Calculated properties

Calculations on a (10-11) slab of Ba1 Cu2 Pd3 [P6/mmm, hexagonal] with r2SCAN+rVV10 yield a surface energy of 1.59 J/m².